* orthorhombic lithium metasilicate [Cmc21, no. 36]: PBEsol calculated smallest valence-to-conduction band gap at the same k-point 5.464 eV
* trigonal In2ScN3 [P-3m1, no. 164], cell parameters taken from In2AlN3: mBJ calculated smallest valence-to-conduction band gap at the same k-point 2.730 eV